Computed values

LDA predicts that a neutral Pb-on-Te antisite (site 1 of 2) in Pb3SSeTe [P3m1] (36-atom cell) has a net spin moment of the cell of 0.009 μB and a largest spin moment on one atom of 0.002 μB. r2SCAN0 predicts that Se replacing Bi in K₄Na₂AsBi [P-6m2, hexagonal] (1 in 4) (remark: doubtful) has a net spin moment of the cell of 1 μB.